Simulation summary

Q: What does r2SCAN give for an O atom (bonded to 2 In, 1 Ga and 1 Zn; 2.32 Å from the defect) at an O vacancy (charge +2; the missing O was bonded to 1 In, 1 Ga and 2 Zn; nearest metals Ga at 1.9 Å, In at 2.1 Å, Zn at 2.5 Å, Zn at 2.5 Å and In at 3.7 Å) in a-InGaZnO4 (cooling rate 3 K/ps) (remark: such values missed their lab check; a learned potential made the glass; the sign means little, as η is near 1)?
A: The quadrupole coupling C_Q of ¹⁷O is 3.07 MHz and the field-gradient asymmetry η is 0.91.

Task: estimate the RPBE//rev-vdW-DF2 result for SiCl2SiCl3* → SiCl3* + SiCl2* on the Si-terminated ZrSi2(021) surface (c < a < b) (remark: not checked against measurements).
Answer: reaction energy (each species adsorbed separately) -0.86 eV

Task: estimate the HSE06 result for interstitial Fe in diamond cubic Si [Fd-3m] (charge +1, spin 3/2, about C3v symmetry, nucleus: Si with 4 Si at 2.35 to 2.36 Å, 4.53 Å from the atom with the most spin, mean of 3 alike) (remark: the isotropic part lacks core polarization).
Answer: principal ²⁹Si hyperfine value (smallest in size) -1.89 MHz, principal ²⁹Si hyperfine value (middle in size) -1.98 MHz and principal ²⁹Si hyperfine value (largest in size) -2.87 MHz

Task: estimate the RPBE//r2SCAN+rVV10 result for the reaction Sc* + 3 F* + 2 H(Me2amd)(g) → Sc vacancy + ScF(Me2amd)2(g) + 2 HF(g) (Me2amd = N,N'-dimethylacetamidinate) at a top Sc atom (originally bonded to 5 F) on fivefold site on the (100) surface of ScF3 (periodic surface cell, 1.62 nm² in area) (remark: r2SCAN+rVV10 missed its lab check on which materials etch; the vacancy's form may be peculiar to r2SCAN+rVV10).
Answer: overall reaction energy per atom removed 5.48 eV

Q: What does r2SCAN+rVV10 give for the etch step *AlF2 + HCl(g) → *AlF2-Cl + H (on 1 N) (HCl splitting its H-Cl bond) on AlN(0001), with three F for every four top Al atoms (periodic surface cell, 1.00 nm² in area) (remark: the polar slab has an unscreened field)?
A: The zero-point correction to the adsorption energy before reaction is 0.07 eV.

Task: estimate the B2GP-PLYP-D3(BJ)//ωB97X-D3(BJ) result for the gas-phase dissociative ionization e⁻ + SnH(NMe2)2 → SnH(NMe2)⁺ + NMe2 + 2 e⁻ (remark: not checked against measurements).
Answer: thermochemical threshold energy at 0 K 8.74 eV

Q: What does HSE06 give for HfCoP [Pnma, No. 62] (at the r2SCAN equilibrium geometry, lattice constants ordered b < a < c) (remark: its Fermi surface is small, so slight doping could change this greatly)?
A: The mean Fermi velocity is 3.65 ×10⁵ m/s.

Q: What does r2SCAN+rVV10 give for a free-standing Hf0.5Zr0.5O2 slab (parent phase: monoclinic P21/c, orientation: (101), cation layers: 5) (Hf and Zr ordered on alternating planes, unpassivated) (remark: not checked against measurements; the k-mesh can miss a band edge)?
A: The ionisation energy (face with the higher vacuum level) is 7.29 eV, the ionisation energy (face with the lower vacuum level) is 6.60 eV, the electron affinity (face with the higher vacuum level) is 2.89 eV, the electron affinity (face with the lower vacuum level) is 2.20 eV and the calculated band gap (counting any surface states) is 4.40 eV.

Q: What does rev-vdW-DF2 give for AlH(CH3)2F adsorbed on the Al/Rh termination of RhAl(110) (remark: a pose with a barely broken bond is lower; some starts fell apart, so it may be short-lived)?
A: The net Bader charge on the adsorbate is -0.53 e, the work function change on adsorption (one adsorbate per 1.01 nm²) is 0.09 eV and the highest harmonic wavenumber of the adsorbate is 2992 cm-1.

Task: estimate the HSE06 + one-dimensional multiphonon theory result for a Ga dopant on an Al site (Ga_Al) in alpha-Al2O3 (spin magnetic moments of 1 and 0 μB in charge states -1 and -2, respectively) (remark: one charge is never the lowest (negative U); such values missed their lab check badly, and real capture can be far faster).
Answer: direct multiphonon capture cross-section at 300 K (electron capture at charge -1) 1.3e-16 cm², direct multiphonon capture cross-section at 150 K (electron capture at charge -1) 2.1e-17 cm², direct multiphonon capture cross-section at 450 K (electron capture at charge -1) 3.2e-16 cm², direct multiphonon capture coefficient at 300 K (electron capture at charge -1) 2.4e-09 cm³/s and activation energy of the capture cross-section near 300 K (electron capture at charge -1) 0.06 eV

Task: estimate the B2GP-PLYP-D3(BJ)//ωB97X-D3(BJ) result for the gas-phase dissociative electron attachment e⁻ + SiHEt → SiH + C2H5⁻ (remark: not checked against measurements).
Answer: thermochemical threshold energy at 0 K 3.17 eV

Q: What does transition-state theory on r2SCAN+rVV10 give for the reaction N-H* + Hf(NMe2)4 → N-Hf(NMe2)3* + HNMe2 (Hf(NMe2)4 = tetrakis(dimethylamido)hafnium) at a full inhibitor layer of 1,2,4-triazole (bound by triazole + NH2* → C2H2N3* + NH3; 3.4 per nm²), less one molecule per cell, on amorphous Si3N4 with surface densities of 4.3 NH2 and 4.3 NH per nm² (10 Pa gas pressure, 1.16 nm² cell) (remark: not checked against measurements; its edge-sharing tetrahedra may be unusually reactive; one patch of a glass that a learned potential made; the slab has a lower form; with estimated vibrations)?
A: The log10 of the net rate per site in s⁻¹, ignoring competing reactions (150 °C) is -4.4, the log10 of the net rate per site in s⁻¹, ignoring competing reactions (250 °C) is -4.8 and the log10 of the net rate per site in s⁻¹, ignoring competing reactions (350 °C) is -5.0.

Task: estimate the DD-r2SCAN + one-dimensional multiphonon theory with HSE06 coupling result for a K dopant on a Ga site (K_Ga) in hexagonal GaN (spin magnetic moments of 2 and 1 μB in charge states 0 and -1, respectively) (remark: the spin is unsure; from an extrapolated curve; such values missed their lab check badly, and real capture can be far faster).
Answer: direct multiphonon capture cross-section at 300 K (electron capture at charge 0) 3.2e-24 cm²

Q: What does B2GP-PLYP-D3(BJ)//ωB97X-D3(BJ) give for the gas-phase dissociation 4-MeOC6H4NH2 → C6H6NO (SMILES Nc1ccc([O])cc1) + CH3 (parent molecule: 4-methoxyaniline) (remark: not checked against measurements; spin-contaminated)?
A: The bond dissociation energy at 0 K is 2.47 eV.

Q: What does RPBE give for a Cu adatom on Ir(110) (remark: the same calculation in r2SCAN+rVV10 missed its lab check on metal adatoms)?
A: The adsorption energy from the free atom (negative if bound) is -3.378 eV.

Q: What does PBEsol ΔSCF on HSE06 geometries give for the mean line of the regular Si atoms inside the amorphous SiO2 in a stack of SiO2 on Si0.5Ge0.5(001) pseudomorphic to Si (remark: one small model of the interface; the alloy is an ordered stand-in; the frozen core made Si's shifts 12% too large in test molecules; includes this model's interface dipole)?
A: The core-level Si 2p binding-energy shift (relative to the mean line inside the Si0.5Ge0.5) is 3.90 eV.

Task: estimate the ωB97M-V/C-PCM//B3LYP-D4 result for the aqueous cleavage of the Sn-O bond of Sn(CH3)(OH)2-OSn(OH)2CH3 (a cluster model of a tin-oxo resist) by H2O2 (keeping its O-O bond) (3 further explicit waters, etchant at 1 mol/L, a path on which the metal first binds the new group) (remark: this method missed its lab check; includes the metal's uptake of water; the metal may hold too few waters; forms with a further bridge, which can be much lower, were left out).
Answer: Gibbs energy of the product complex relative to the separated reactants (25 °C) 3.5 kJ/mol

Task: estimate the r2SCAN on r2SCAN+rVV10 geometries result for a surface Rh atom (bonded to 9 Rh, and to Mo of the adsorbate; 0.1 Å above the adsorbate-free surface's top heavy atom) beside intact adsorbed MoF6 on clean Rh(111) (at a coverage of 1.01/nm²).
Answer: Bader charge of Rh (ground state) -0.17 e and Bader charge of Rh (with the core hole, counting its charge) -0.26 e

Task: estimate the ωB97M(2)//PBE0-D3(BJ) result for the gas-phase reaction BMe2(SH) → BMe2 + SH (remark: not checked against measurements).
Answer: bond dissociation enthalpy at 298 K 461.9 kJ/mol

Task: estimate the r2SCAN + SOC result for CaZnSn [P63mc, No. 186] (geometry optimized at the r²SCAN level).
Answer: product ρλ of resistivity and mean free path (constant mean free path, along a) 87.4 ×10⁻¹⁶ Ω m², product ρλ of resistivity and mean free path (constant mean free path, along c) 165 ×10⁻¹⁶ Ω m² and product ρλ of resistivity and mean free path (constant mean free path, from the conductivity's mean over directions) 104 ×10⁻¹⁶ Ω m²

Q: What does B3LYP-D4/C-PCM give for the second intermediate in the aqueous oxidation of the Ge-Si bond of Ge(SiH3)(OH)2-SiH3 (a cluster model of SiGe) by H2O2 with HF (3 further explicit waters, etchant at 1 mol/L, its parts already together, multistep oxidation; at this point: with the bond whole)?
A: The Ge-Si distance (bond to the leaving group) is 2.422 Å.

Q: What does r2SCAN+rVV10 give for the reaction OH* + MeSO3H → O3SMe* + H2O (MeSO3H = methanesulfonic acid) on a-HfO2 with a surface OH coverage of 6.7 per nm² (1.19 nm² of surface per supercell) (remark: not checked against measurements; one patch of a glass that a learned potential made; other bonds change too)?
A: The reaction energy (from the separated reactants to the separated products) is -0.12 eV and the desorption energy of the gaseous product is 2.03 eV.

Task: estimate the LAK on r2SCAN geometries result for a Ga atom (neighbours O at 1.81, 1.84, 1.87 and 1.88 Å; nearest metal Zn at 2.89 Å; 2.83 Å from the defect) at interstitial H (charge 0; as H on metal; nearest metals Zn at 1.7 Å, Zn at 1.7 Å, Ga at 2.8 Å, Zn at 2.8 Å and Zn at 3.1 Å) in amorphous In-Ga-Zn-O (In:Ga:Zn = 1:3:6) (remark: a learned potential made the glass; the structure isn't a minimum in HSE06; the isotropic part lacks core polarization; this form is never the stable one in HSE06).
Answer: isotropic ⁶⁹Ga hyperfine coupling -38.9 MHz, principal ⁶⁹Ga hyperfine value (smallest in size) -38.3 MHz, principal ⁶⁹Ga hyperfine value (middle in size) -39.0 MHz and principal ⁶⁹Ga hyperfine value (largest in size) -39.4 MHz

Q: What does LAK on r2SCAN geometries give for an O atom (bonded to 2 In and 1 Ga; 2.50 Å from the defect) at interstitial H (charge +1; as a hydroxyl; nearest metals Zn at 2.5 Å, In at 2.6 Å, Ga at 2.6 Å, In at 3.3 Å and Ga at 3.4 Å) in amorphous In-Ga-Zn oxide (In:Ga:Zn = 4:2:3) (remark: such values missed their lab check; a learned potential made the glass; includes a lasting rearrangement of the glass)?
A: The quadrupole coupling C_Q of ¹⁷O is 4.59 MHz.

Task: estimate the transition-state theory with Eckart tunneling on PBE0-D3(BJ)//ωB97X-D3(BJ) result for the gas-phase reaction HfCpCl3 + Si(OCH3)(OSiH3)3 → Hf(CH3O)CpCl2 + SiCl(OSiH3)3 (second reactant: a molecular model of a methoxy group; surface modeled: silica) (remark: not checked against measurements; another of the model's groups binds in the highest saddle, which may lie too low).
Answer: log10 of the rate constant in cm³ molecule⁻¹ s⁻¹ (100 °C, high-pressure limit) -25.9, log10 of the rate constant in cm³ molecule⁻¹ s⁻¹ (200 °C, high-pressure limit) -24.4, log10 of the rate constant in cm³ molecule⁻¹ s⁻¹ (300 °C, high-pressure limit) -23.4 and log10 of the rate constant in cm³ molecule⁻¹ s⁻¹ (400 °C, high-pressure limit) -22.6

Task: estimate the harmonic transition-state theory on RPBE//rev-vdW-DF2 result for the dissociation of adsorbed CHCHCHC into adsorbed CCHCHC and H on Ni(111).
Answer: log10 of the forward rate constant in s⁻¹ (200 °C) 8.2, log10 of the forward rate constant in s⁻¹ (300 °C) 9.1, log10 of the forward rate constant in s⁻¹ (400 °C) 9.7 and log10 of the backward rate constant in s⁻¹ (300 °C, per site at unit coverages) 8.1

Task: estimate the r2SCAN+rVV10 with HSE06 band edges result for an As dopant on a Mo site (As_Mo) in hexagonal MoTe2 (remark: this method missed its lab check on levels).
Answer: zero phonon line (hole capture at charge -1) 0.67 eV, relaxation energy (hole capture at charge -1) 0.05 eV and emission width at 300 K (hole capture at charge -1) 0.12 eV

Task: estimate the RPBE result for the (201)[010] symmetric tilt grain boundary in θ-CuAl2 (remark: not checked against measurements).
Answer: work of separation 1.94 J/m²

Task: estimate the HSE06 result for indium-doped wurtzite AlN (50% of cation sites) (fully relaxed, single Al24In24N48 SQS, single domain) (remark: not checked against measurements).
Answer: piezoelectric constant e33 1.28 C/m², piezoelectric constant e31 -0.57 C/m², piezoelectric constant e15 -0.38 C/m² and piezoelectric constant e31,f of a clamped film -0.99 C/m²

Q: What does ωB97X-D3(BJ) give for gaseous ZrOF⁻ (singlet, anion of: fluorooxozirconium)?
A: The Zr-O distance is 1.756 Å, the Zr-F distance is 1.962 Å and the F-Zr-O angle is 110 degrees.

Task: estimate the LAK on r2SCAN geometries result for an O atom (bonded to 2 In and 2 Zn; 3.57 Å from the defect) at interstitial H (charge -1; as H on metal; nearest metals Ga at 1.6 Å, Zn at 2.1 Å, In at 3.1 Å, Zn at 3.2 Å and In at 3.3 Å) in amorphous In-Ga-Zn-O (In:Ga:Zn = 3:1:2) (remark: such values missed their lab check; a learned potential made the glass; usually not the lowest form at this charge; includes a lasting rearrangement of the glass).
Answer: quadrupole coupling C_Q of ¹⁷O 2.43 MHz

Q: What does r2SCAN with HSE06 band edges + a polaron self-interaction correction give for a K dopant on an In site (K_In) in ordered In0.125Al0.875N [Cm, No. 8] (ordered compound, μi set to the pure elements) (remark: not converged with the cell's size; not checked against measurements)?
A: The formation energy with Fermi level in mid gap is 5.43 eV and the most stable charge with Fermi level in mid gap is -1 e.